DFT results

r2SCAN predicts that CaZrNi10 (Pmmm) has a 4d-projected electron count per Zr site in the occupied bands of 3.0, a centre of gravity of the occupied Zr 4d states with respect to the Fermi energy of -2.91 eV, a 3d-projected electron count per Ni site in the occupied bands of 8.9 and a centre of gravity of the occupied Ni 3d states with respect to the Fermi energy of -2.03 eV.

r2SCAN gives Ti6SnN (R-3m) a 2p-projected electron count per N site in the occupied bands of 4.2 and a centre of gravity of the occupied N 2p states with respect to the Fermi energy of -5.66 eV.

r2SCAN gives Ba3Ni4Ge4 (Immm) a 5p-projected electron count per Ba site in the occupied bands of 6.0, a centre of gravity of the occupied Ba 5p states with respect to the Fermi energy of -13.27 eV, a 3d-projected electron count per Ni site in the occupied bands of 9.0, a centre of gravity of the occupied Ni 3d states with respect to the Fermi energy of -1.61 eV, a 4s-projected electron count per Ge site in the occupied bands of 1.6 and a centre of gravity of the occupied Ge 4s states with respect to the Fermi energy of -8.47 eV.

r2SCAN gives V4InC2P (P-6m2) a 3d-projected electron count per V site in the occupied bands of 3.9, a centre of gravity of the occupied V 3d states with respect to the Fermi energy of -2.82 eV, a 5s-projected electron count per In site in the occupied bands of 1.1, a centre of gravity of the occupied In 5s states with respect to the Fermi energy of -6.18 eV, a 5p-projected electron count per In site in the occupied bands of 2.3 and a centre of gravity of the occupied In 5p states with respect to the Fermi energy of -3.69 eV.